Within r²SCAN+rVV10//rev-vdW-DF2, the reaction HCOOH* → HCO* + OH* on Ru(10-15) precovered with 2.2 tmm per nm² (1.35 nm² cell, tmm: trimethylenemethane) (remark: the same calculation in rev-vdW-DF2 missed its lab check on clean surfaces' barriers; the layer rearranges into a lower form than its reference; an adsorbed state may be short-lived; the layer has a lower arrangement that the search missed; counts from the reactant's rearranged layer; the search may have missed a lower arrangement of the layer) is found to have a barrier height from the adsorbed reactant to the transition state of 0.63 eV. A titanium-for-magnesium substitution adjacent to an aluminum-for-magnesium substitution in MgO (charge 0, spin 3/2, about C2v symmetry, nucleus: O with 5 Mg at 2.00 to 2.10 Å and 1 Ti at 2.23 Å, 2.23 Å from the atom with the most spin, mean of 2 alike, the higher in isotropic coupling's size of 2 such) was studied in HSE06, where its oxygen-17 hyperfine interaction tensor eigenvalue closest to zero equals -1.02 MHz, its intermediate-magnitude principal value of the ¹⁷O hyperfine tensor equals -4.72 MHz, its ¹⁷O HFC principal value A_ii (greatest in magnitude) equals -4.85 MHz and its core correction A_1c to the ¹⁷O Fermi-contact hyperfine coupling equals 0.99 MHz. Within PBEsol, BAs [F-43m, cubic] (uniaxial strain ε_zz, z ⊥ (111), ε_xx = ε_yy = ε_xy = 0) is found to have a tensile Cauchy stress σ at a strain of 1.2% of 3.97 GPa, a tensile Cauchy stress σ at a strain of 3% of 9.44 GPa, a tensile Cauchy stress σ at a strain of 6% of 17.2 GPa, a tensile Cauchy stress σ at a strain of 9% of 23.1 GPa, a tensile Cauchy stress σ at a strain of 12% of 27.2 GPa and a tensile Cauchy stress σ at a strain of 15% of 28.8 GPa. the reaction Sc(cyclo[C(CH2)CHCHCHCH])(MeCp)2* → Sc(MeCp)2* + cyclo[C(CH2)CHCHCHCH]* on Sc/Si-terminated ScSi(010) (axes c < a < b) was studied in rev-vdW-DF2, where its Sc-C bond length in the transition state (breaking bond) equals 3.78 Å, its magnitude of the imaginary frequency at the transition state in the rigid-slab approximation equals 94 cm⁻¹, its net QTAIM charge on the adsorbate in the transition state equals -1.61 e and its ZPE correction to the forward barrier equals -0.14 eV. Within rev-vdW-DF2//r²SCAN+rVV10, the etch step (*N)Si(OH)3 + H2O(g) → *NH + Si(OH)4(g) (H2O breaking the last Si-N back bond; once the site has reacted with 2 H2O) on amorphous Si3N4 substrate covered with NH2 at 4.3 per nm² and NH at 4.3 per nm² (initial coordination shell of the reacting Si: 3 O at 1.63, 1.64 and 1.64 Å plus 1 N at 1.71 Å, scissile bond 1.71 Å, supercell area 1.16 nm²) (remark: not checked against measurements; one patch of a glass that a learned potential made; one site of one small amorphous model; the surface is metastable, as it has a lower form) is found to have a ΔE_ads prior to reaction (< 0 when bound) of -0.60 eV. Within harmonic transition-state theory on r²SCAN+rVV10//rev-vdW-DF2, the Mo(C6H6)2* → Mo(C6H6)* + C6H6* step on Si-terminated tetragonal-phase MoSi2(112) at an Cl pre-coverage of 6.1 nm⁻² (surface cell area 1.65 nm²) (remark: the same calculation in rev-vdW-DF2 missed its lab check on clean surfaces' barriers; the surface itself rearranges; includes a transfer of charge that depends on the cell, and is probably overstated; the barrier may be too high, as the path starts above the reactants' lowest state; the layer rearranges into a higher form than its reference, and a lower one may exist; the search may have missed a lower arrangement of the layer; may include a further rebuilding of the surface; only an estimate, as no saddle converged; may be too fast, as any rise to the separated fragments isn't counted) is found to have a log10 k_fwd (s⁻¹) at 200 °C of -13.2, a log10 k_fwd (s⁻¹) at 300 °C of -8.7 and a log10 k_fwd (s⁻¹) at 400 °C of -5.5. H_i in a-In-W-O (In:W = 5:1) (realization no. 5 of the 165-atom cell) was studied in r²SCAN + transition-state theory (remark: a learned potential made the glass; the activation energy is too high, to judge by measurements on In-Ga-Zn oxides), where its activation energy of diffusion for the defect in the +1 charge state, 100–400 °C equals 0.99 eV and its common logarithm of the pre-exponential diffusion constant D₀ in cm² s⁻¹, charge state +1, 100 to 400 °C equals -2.1. Within r²SCAN+rVV10, the etch step F(g) → F (on its neighbour Si), with the surface's Si-Si parted (the first reaction of F• near the C-Si back bond of (*Si)CF3; once the site has reacted with 2 F2; C in place of the reacting Si atom) on mono-F-terminated Si(100)-(2×1) (one F bonded to each dimer atom) (1.18 nm² surface cell) (remark: this method missed its lab check on barriers; another bond may react more easily; no saddle was found; semilocal DFT tends to lower or remove radicals' barriers) is found to have an activation energy referenced to the starting configuration of the path of 0.00 eV. Within r²SCAN+rVV10, the reaction O-H* + SiMe(NMe2)3 → O-SiMe(NMe2)2* + HNMe2 (first ligand exchange) on α-cristobalite SiO2(101) surface with 4.9 single silanol groups/nm² (1.63 nm² supercell) (remark: this method missed its lab check on barriers) is found to have a reaction barrier with respect to the adsorbed initial state of 0.61 eV, an energy of the transition state with respect to the infinitely separated reactants of -0.46 eV, a reverse barrier height measured from the adsorbed product state of 0.99 eV and an overall kinetic barrier (largest E_later − E_earlier over all pairs of states, counting desorption) of 0.61 eV. Within r2SCAN, an O atom (bonded to 4 In; 3.20 Å from the defect) at an O vacancy holding two H (charge 0; as two H on metals; the missing O was bonded to 2 In and 1 Ga; nearest metals In at 1.8 Å, In at 2.1 Å, Ga at 2.9 Å, In at 3.2 Å and In at 3.5 Å) in amorphous indium gallium zinc oxide with an atomic ratio of In:Ga:Zn = 10:1:1 (remark: not checked against measurements; a learned potential made the glass; with the core hole its sign may differ) is found to have an initial-state ΔBE(O 1s) vs. the O mean in the defect-free film of 0.20 eV and an initial-state chemical shift of the O 1s XPS binding energy from the same atom's defect-free value of 0.16 eV. the reaction SiH3CH3* → CH3* + SiH3* on Si-terminated PtSi(011) (axes b < a < c) precovered with 6.3 Cl per nm² (surface cell area 1.58 nm²) was studied in r²SCAN+rVV10//rev-vdW-DF2 (remark: the same calculation in rev-vdW-DF2 missed its lab check on clean surfaces' barriers; only an estimate, as no saddle converged), where its transition-state level on the energy profile, with the gas-phase reactant as zero equals 1.93 eV. Within r²SCAN-D4//ωB97X-D3(BJ), the product complex of the gas-phase protolysis SiH3N(CH3)2 + H2O2 → SiH3OOH + HN(CH3)2 (singlet) (remark: not checked against measurements) is found to have an enthalpy relative to the separated reactants at 298 K of -80.4 kJ mol⁻¹. A Zn atom (bonded to 4 O; 3.17 Å from the defect) at interstitial H (charge -1; as a hydroxyl; nearest metals Zn at 2.5 Å, Zn at 2.6 Å, Zn at 2.7 Å, Zn at 2.7 Å and In at 2.9 Å) in amorphous In-Zn-O with In:Zn = 1:3 was studied in r2SCAN (remark: not checked against measurements; a learned potential made the glass; it may ionize in a larger cell; metals trap two of the electrons, and in HSE06 such forms are almost never as stable as charge +1; includes a lasting rearrangement of the glass; without the cell's charged background, about 0.2 eV higher per unit of positive charge; with the core hole its sign may differ), where its initial-state ΔBE(Zn 1s) vs. the Zn mean in the defect-free film equals -0.10 eV and its initial-state chemical shift of the Zn 1s XPS binding energy from the same atom's defect-free value equals 0.01 eV. Within rev-vdW-DF2, CH3 adsorbed on Ru/Si-terminated CsCl-type RuSi(110) precovered with 2.1 tmm per nm² (0.97 nm² cell, tmm: trimethylenemethane) (remark: this method missed its lab check on clean surfaces) is found to have a ΔE_ads (negative for stable adsorption) of -1.90 eV and an E_ads − E_ads(clean surface), positive if weaker of -0.06 eV. Within rev-vdW-DF2, the reaction CH3C(CH2)(CH3)N* → CH3C(CH2)CH3* + N* on Si-terminated Mo3Si(110) precovered with 14.8 N per nm² (1.35 nm² cell) (remark: this method missed its lab check on clean surfaces' barriers; the surface itself rearranges; the layer rearranges into a lower form than its reference; the layer has a lower arrangement that the search missed; counts from the reactant's rearranged layer; the top may be too high, as its layer is in a higher form than the reactant's; may include a further rebuilding of the surface; no saddle, and the path may rise further) is found to have an E_a along the proposed path (from the adsorbed reactant) of 1.77 eV and an energy at the proposed path's maximum minus that of the non-interacting adsorbed products of 0.16 eV. aqueous Ta-O scission with H3PO4 as the etching species (TaO(OH)2-OTaO(OH)2 cluster for Ta2O5) (pathway with the entering group first bound to the metal, at 1 M etchant with 3 more explicit waters) was studied in PBE0-D3(BJ)/SMD//B3LYP-D4 (remark: this method missed its lab check; the metal has fewer neighbors than in many solids, so may react far more easily than its film; the metal may hold too few waters; ωB97M-V's barriers on metals are below measured ones; forms with a further bridge, which can be much lower, were left out), where its largest free energy barrier at 25 °C measured from the reactants or any preceding minimum equals 57.7 kJ mol⁻¹. A Si atom (bonded to 4 O at 1.61 to 1.63 Å; 5.2 Å from the defect's centre; 1.4 Å into the amorphous SiO2 from the interface) at interstitial H (charge 0; spin moment 1 μB; 0.9 Å into the amorphous SiO2 from the interface) in a stack of SiO2 on strained Si0.75Ge0.25(001) lattice-matched in plane to Si was studied in PBEsol ΔSCF on HSE06 geometries (remark: atoms' shifts narrowly missed their lab check; one small model of the interface; the alloy is an ordered stand-in; the frozen core made Si's shifts 12% too large in test molecules), where its initial-state contribution to the Si 2p core-level shift relative to the same atom without the defect equals -0.02 eV and its contribution of final-state screening to the silicon 2p XPS shift compared with the same atom without the defect equals -0.02 eV. Within HSE06 on r²SCAN geometries, an In atom (bonded to 5 O; to 6 O without the defect; 2.41 Å from the defect) at an O vacancy (charge 0; the missing O was bonded to 1 In and 2 Ga; nearest metals Ga at 1.3 Å, Ga at 1.8 Å, In at 2.4 Å, Ga at 3.3 Å and Ga at 3.6 Å) in amorphous In-Ga-O with In:Ga = 1:5 (remark: such values missed their lab check, which had only other elements; a learned potential made the glass) is found to have a ¹¹⁵In NMR quadrupolar coupling parameter C_Q of -262 MHz. P-for-O substitution in a freestanding monolayer of BiOCl was studied in dielectric-dependent range-separated hybrid r²SCAN (remark: a further charge may be stable), where its equilibrium charge state at midgap equals 2 e, its upper end of the range of stable charges equals 2 e and its most negative thermodynamically stable charge equals -2 e. Within r2SCAN, a vacant Si site holding 3 added H near the interface between amorphous SiO2 and the amorphous InGaZnO4 beneath it (in the amorphous SiO2, 1.8 Å away from interface 1) (remark: one site in one model; includes a wider rearrangement of the stack; an unsure charge correction; not checked against measurements) is found to have an interstitial-H binding energy (positive if bound) relative to 3 separate H_i 4.1 Å into amorphous SiO2, Fermi energy at the a-InGaZnO4 gap center of 4.49 eV and an interstitial-H binding energy (positive if bound) relative to 3 separate H_i 4.1 Å into amorphous SiO2, Fermi energy at the a-InGaZnO4 CBM of 6.41 eV. Within PBEsol on HSE06 geometries, the oxygen vacancy adjacent to a fluorine-for-oxygen substitution in quartz-type GeO2 (charge 0, spin 1/2, about C1 symmetry, nucleus: O with 2 Ge at 1.73 to 1.78 Å, 1.78 Å from the atom with the most spin, the lower in isotropic coupling's size of 2 such) (remark: this charge is never the stable one) is found to have an isotropic part of the ¹⁷O hyperfine tensor of -28.2 MHz, an A_dip(¹⁷O) (A∥ = A_iso + 2A_dip) of -8.23 MHz, a quadrupolar coupling constant χ of oxygen-17 of -7.10 MHz and a net unpaired spin inside the atomic Voronoi polyhedron of 0.050 electrons. the aqueous cleavage of the Ge-Ge bond of Ge(GeH3)3-GeH3 (a cluster model of germanium) by F⁻ with NH4⁺ (with 3 extra waters treated explicitly, 1 mol L⁻¹ preassembled etchant, direct pathway involving no adduct) was studied in ωB97M-V/SMD//B3LYP-D4 (remark: this method missed its lab check; the change with temperature is unreliable; ωB97M-V's barriers for Ge and SiGe are far above those from measured etch rates), where its largest free energy barrier at 80 °C measured from the reactants or any preceding minimum equals 177.6 kJ mol⁻¹ and its common logarithm of the transition-state theory (TST) rate per bond per second with 1 molar pre-associated etchant at 80 °C equals -13.4. the polar Pca2₁ phase of ZrO2 with 3.12 cat.% Mg and 6.25 cat.% Ta (zero pressure, single Zr29Ta2MgO64 SQS realization, uniform (no nucleation or domain walls) switching through the tetragonal phase) was studied in r2SCAN (remark: not checked against measurements), where its transition-state energy for polarization switching, relative to the initial polar state equals 37.4 meV per formula unit, its energy difference between the reversed and initial states at fixed dopant positions equals -0.9 meV per formula unit and its switched charge density along c divided by two (P_s) equals 51.2 μC/cm². The reaction Zn-O + HCl → Zn-Cl + H-O of one molecule with one Zn-O bond in amorphous Zn2SiO4 (at one 1.95 Å bond picked as typical, with the attacked Zn bonded to 4 O, and the leaving O to 1 Si and 2 Zn at angles of 109° and 135° to the bond) was studied in r²SCAN on r²SCAN+rVV10 geometries (remark: the same calculation in r2SCAN+rVV10 missed its lab check on reaction energies; a learned potential made the glass; other bonds change too; the search is unsure in glasses with a metal; the molecule falls apart with no barrier), where its net reaction energy E_rxn (reference: molecule in vacuum and empty glass matrix, negative values favorable) equals 1.10 eV.